rSCAN run on tetragonal Sn₂AlTaO₆ [P4/mmm, #123] finished: computed band-gap energy = 1.49 eV